Simulation summary

formula & case & method & remark & vertical photoionization energy (hole release from charge +1) [eV] \\
\hline
baddeleyite-type hafnium oxide & H interstitial adjacent to Ba on the Hf site, total magnetic moment 0 μB for q = +1 and 1 μB for q = 0 & HSE06 & one charge is never the lowest (negative U); the host also self-traps holes; such energies were too low in their lab check & 5.49 \\